formula  case  theory  remark  log10 of the first-order rate coefficient at the high-pressure limit, in s⁻¹, at 200 °C  log10 of the first-order rate coefficient at the high-pressure limit, in s⁻¹, at 300 °C  log10 of the first-order rate coefficient at the high-pressure limit, in s⁻¹, at 400 °C
gas-phase reaction BMe2(OiPr) → BHMe2 + Me2CO  -  transition-state theory on r²SCAN-D4//PBE0-D3(BJ)  not checked against measurements  -8.6  -4.7  -2.0
gas-phase reaction S(NEt2)2 → SH(NEt2) + EtN=CHMe  -  transition-state theory on ωB97M-V//PBE0-D3(BJ)  not checked against measurements; unsure, as CCSD(T) disagrees  -12.6  -8.1  -4.9
gas-phase reaction SbH2(NHMe) → SbH3 + HN=CH2  -  transition-state theory on r²SCAN-D4//PBE0-D3(BJ)  not checked against measurements  -18.7  -13.1  -9.2
gas-phase reaction Si(NMe2)(OMe)3 → SiH(OMe)3 + MeN=CH2  -  transition-state theory on PBE0-D3(BJ)  not checked against measurements; a structure keeps a stray imaginary mode  -23.1  -16.8  -12.4
gas-phase reaction ZnMe(nBu) → ZnHMe + C4H8  C4H8: 1-butene  transition-state theory on r²SCAN-D4//PBE0-D3(BJ)  not checked against measurements  -5.8  -2.6  -0.2
gas-phase reaction AsH2(NMe2) → AsH + HNMe2  -  transition-state theory on ωB97M(2)//PBE0-D3(BJ)  not checked against measurements; the products need a change of spin  -6.6  -3.1  -0.7
gas-phase reaction PH2(OiPr) → PH + iPrOH  -  transition-state theory on ωB97M(2)//PBE0-D3(BJ)  not checked against measurements; the products need a change of spin  -15.9  -10.7  -7.1
the gas-phase reaction Zr(iPr)Cl3 → ZrHCl3 + propene  -  transition-state theory on ωB97M-V//PBE0-D3(BJ)  not checked against measurements; the saddle lies below the separated products  -0.3  2.0  3.7
the gas-phase reaction SeHEt → SeH2 + C2H4  -  transition-state theory on ωB97M-V//PBE0-D3(BJ)  not checked against measurements  -16.7  -11.5  -7.8
gas-phase reaction Li(NMe2) → LiH + MeN=CH2  -  transition-state theory on PBE0-D3(BJ)  not checked against measurements; the saddle lies below the separated products  0.1  3.1  5.2
the gas-phase reaction Zn(tBu)2 → ZnH(tBu) + Me2C=CH2  -  transition-state theory on CCSD(T)//PBE0-D3(BJ)  not checked against measurements  -7.3  -3.6  -0.9
gas-phase reaction Zr(NHMe)(NMe2)3 → ZrH(NMe2)3 + HN=CH2  -  transition-state theory on CCSD(T)//PBE0-D3(BJ)  not checked against measurements; the saddle lies below the separated products  -6.5  -3.2  -0.8